Calculated properties

| Crystal | Space group | Case | Method | Remark | max. atomic spin moment m_s [μ_B] |
|---|---|---|---|---|---|
| (11-20)-oriented trigonal YIr2O6 surface | #162 | 7.8 Å film | r2SCAN | not the ground state; doubtful: the cells may differ in a second way, such as a distortion that only some of them made, so their differences needn't come from the stated change | 0.310 |